Computed values

amorphous InGaZnO_x (In/Ga/Zn molar ratio 10/1/1), In atom (bonded to 6 O; 3.72 Å from the defect) at interstitial H (charge -1; as H on metal; nearest metals In at 1.8 Å, In at 2.1 Å, In at 2.9 Å, In at 2.9 Å and In at 3.2 Å) | r2SCAN (remark: such values missed their lab check, which had only other elements; a learned potential made the glass; usually not the lowest form at this charge) | quadrupole coupling C_Q of ¹¹⁵In: -166 MHz | field-gradient asymmetry η: 0.09